interstitial O at the asymmetric 40.5° grain boundary (5 -14 3)/(-5 -13 6) (Σ23) in bcc Mo, site ranked 63 of 86 from the most stable by a learned potential, 0.66 solute atoms per nm² / RPBE (remark: not checked against measurements; it moved off that site as it relaxed) / E_seg relative to the most stable site in bulk Mo (negative if bound): -1.52 eV